Computed values

SnCdAg2Se2S2 (space group Fmm2)
functional: r2SCAN+rVV10
average partial charge on silver by Bader partitioning: 0.38 e
average partial charge on cadmium by Bader partitioning: 0.88 e
average partial charge on tin by Bader partitioning: 1.43 e
average partial charge on selenium by Bader partitioning: -0.69 e
average partial charge on sulfur by Bader partitioning: -0.84 e